formula & case & method & remark & areal density of contacts from the film's O to the electrode's Ag [per nm²] & shortest length of contacts from the film's O to the electrode's Ag [Å] & mean length of contacts from the film's O to the electrode's Ag [Å] & areal density of contacts from the film's Ti to the electrode's Ag [per nm²] & shortest length of contacts from the film's Ti to the electrode's Ag [Å] & mean length of contacts from the film's Ti to the electrode's Ag [Å] \\
\hline
short-circuited capacitor of tetragonal P4mm BaTiO$_3$ (001) between a SrO-terminated SrRuO$_3$(001) bottom electrode and an Ag(001) top electrode & 17 cation planes thick, ending in TiO2, cubic perovskite SrRuO3 and fcc Ag strained to fit the film, abrupt single-domain model, polarized away from the top interface, reached by spontaneous reversal from the opposite polarity, at the interface that the polarization points away from & r2SCAN+rVV10 & not checked against measurements & 12.7 & 2.34 & 2.34 & 25.4 & 3.20 & 3.20 \\